Computed values

## orthorhombic Ca4InAuN2 (No. 38)
PBEsol results
mean distance from In to its 13 nearest neighbours: 3.385 Å